First-principles data

β-TaNO in P21/c, Te substituting for Ta, 25% Te | HSE | calculated maximum gap around the Fermi energy 0.622 eV | calculated HOMO-LUMO gap 0.000 eV [experimental value: undoped TaNO (P21/c): band gap = 2.5 eV]
ordered PbSn2S1.5Se1.5 in #164, (10-10) surface plane, 7.2-Å-thick slab | r²SCAN | calculated minimum direct band gap 0.700 eV
CaCu2O4Sb2Se2 in #12, Bi dopant on a Sb site, site fraction 1/8 | optB88-vdW (remark: doubtful: it includes the strain energy of another functional's geometry) | ΔE_sub 0.29 eV
Fe2Mn4Ni3Pt in #99, (110) surface plane, 4.0-Å-thick slab | WC | WF 4.01 eV
Y8O3N3 in C222 | MACE-MPA-0 (machine-learned potential) | G_Hill 74.38 GPa | Young's modulus (Voigt–Reuss–Hill average) 183.2 GPa | highest Γ-point phonon frequency of the simulation cell 442.5 1/cm | mixing energy relative to Y4N3 and Y4O3 in the I4/mmm structure -25.26 meV/atom | VRH Poisson's ratio 0.232 | longitudinal sound speed in the polycrystalline material 6.123 km s⁻¹
AlCV2 in #160, (11-20) surface plane, 8.6-Å-thick slab | r2SCAN+D3(BJ)-ATM | γ_surf 3.26 J m-2
SnSb3Te6 in Cm | r2SCAN+D3(BJ) | a-axis length 20.76 angstrom | b lattice parameter 4.244 angstrom | lattice parameter c 7.386 angstrom | volumetric mass density 6.424 g cm⁻³ | mean NN distance 3.007 angstrom | β (conventional cell) 96.98 degrees
Ag2ZnSiO4 in I-4, (100) surface, 12.4 Å film | r²SCAN | γ_surf 0.92 J m-2
Hf2N2O in #12 | HSE06@PBE | calculated maximum gap around the Fermi energy 3.217 eV | calculated HOMO-LUMO gap 3.217 eV
TiMo3 in Fm-3m, (110) surface, 11.0 Å film | HSE | calculated bandgap 0.00 eV
Mo5NbTa2 in #139 | HSE | density of states N(E) averaged over approximately EF ± 0.4 eV 0.462 states/eV per atom
rhombohedral KNbO3 in #160, Rb dopant on a K site, site fraction 1/7 | HSE | calculated maximum gap around the Fermi energy 3.710 eV | calculated HOMO-LUMO gap 3.710 eV
ordered Mg3In0.5Al0.5 in #123, neutral In vacancy, 32-atom simulation cell | GGA-PBEsol | density of states N(E) averaged over approximately EF ± 0.4 eV 0.400 states/eV per atom
Ga4IrZn in #140, neutral interstitial H atom, 24-atom simulation cell | HISS | density of states N(E) averaged over approximately EF ± 0.4 eV 0.283 states/eV per atom
ordered EuMg0.5Zn0.5Al3 in #21 | GGA-PBEsol | volume 20.7 A^3/atom
BiCdSb in #156, (11-20) surface plane, 10.6-Å-thick slab | GGA-PBEsol | mean NN distance 2.951 angstrom | z_max − z_min of the slab's atomic positions 8.975 angstrom | shortest interatomic distance 2.901 angstrom